Calculated properties

Pt3Zn3Ge2 [Pm]
functional: PBEsol
d_min(Ge–first shell): 2.513 Å
maximum first-shell Ge–neighbour separation r_max: 2.712 Å

CuPt-type GaAs0.5Sb0.5, -1% uniaxial strain along [0001]
functional: PBE
D(E) averaged from about 0.2 eV below to about 0.2 eV above E_F: 0.029 states/eV per atom
E_strain: 1.170 meV atom⁻¹
σ_uniaxial (tensile > 0): -1.045 GPa